First-principles data

TbCrB4 [Pbam] / DFT-PBE / formation energy per atom: -0.66 eV atom⁻¹